- triclinic In5AlAs2P4 in P1: DFT-HSE06 cell volume per atom 25.6 Å^3/atom